First-principles data

Crystal & Symmetry & System & experiment & Functional & Result \\
\hline
SbB$_{7}$N$_{8}$ & Cm, no. 8 & on the lattice of AlB7N8 & - & PBE+D3(BJ) & mean distance to the closest neighbouring atom 1.485 Å; average distance from the Sb site to its 3 nearest neighbors 2.060 Å \\
β-Li$_{3}$N & - & - & Li3N (P6/mmm): band gap 2.2 eV (300 K) & DFT (LDA) & calculated energy band gap 1.16 eV \\